Calculated properties

O vacancy with added N near the amorphous HfO<sub>2</sub>/amorphous In<sub>2</sub>O<sub>3</sub> interface, 2.0 Å from interface 1 on the amorphous HfO<sub>2</sub> side
functional: HISS
remark: one site in one model; includes a wider rearrangement of the stack; the same calculation in HSE06 missed its lab check
(+1/-1) charge transition level above the a-In<sub>2</sub>O<sub>3</sub> VBM: 2.77 eV